DFT results

[r2SCAN with HSE06 band edges] beta-Ga2O3, Co interstitial (Co_i) (remark: a lower state may be missing; less sure for a partly filled d or f shell; the host's gap may be too narrow): E(2+/+) - E_VBM = 2.89 eV, E_CBM - E(2+/+) = 1.31 eV, E(+/0) - E_VBM = 3.97 eV, E_CBM - E(+/0) = 0.22 eV
[r2SCAN] BN (space group No. 216), C at the N position (C_N), in its lowest form at each charge (remark: not checked against measurements): E(0/−) - E_VBM = 0.57 eV, ∂(ε(0/-1) − E_VBM)/∂P = 0 meV/GPa, pressure dependence of the (0/-1) level depth below EC, d(EC − ET)/dP = 3 meV/GPa